PBE gives a freestanding sheet of CoMoS₂Se₂ (+3% uniaxial strain in its plane, at right angles to a shortest lattice vector) an in-plane lateral strain of -1.179 %.

PBE predicts that a freestanding sheet of SnGeBi₄Te₈ (+1.5% uniaxial strain in its plane, at right angles to a shortest lattice vector) has an in-plane lateral strain of -0.337 %.

PBEsol gives a freestanding sheet of WMoSe₃Te (-1.5% uniaxial strain along a shortest lattice vector) an in-plane lateral strain of 0.267 %.

PBEsol predicts that a freestanding sheet of ordered Sn₀.₅Ge₀.₅Se (+0.8% uniaxial strain in its plane, at right angles to a shortest lattice vector) has an in-plane lateral strain of -0.408 %.

LDA gives a freestanding sheet of ordered Hf₀.₈Zr₀.₂S₂ (+3% uniaxial strain in its plane, at right angles to a shortest lattice vector) an in-plane lateral strain of -0.472 %.

PBE gives a sheet of HfZrSe2Te2 (+1% uniaxial strain along a shortest lattice vector) an in-plane lateral strain of -0.209 %.

PBE gives a sheet of In3GaSe4 (+1.2% uniaxial strain in its plane, at right angles to a shortest lattice vector) an in-plane lateral strain of -0.304 %.

PBEsol predicts that a freestanding sheet of tantalum tin sulfide (TaSnS₄) (-1.5% uniaxial strain in its plane, at right angles to a shortest lattice vector) has an in-plane lateral strain of 0.343 %.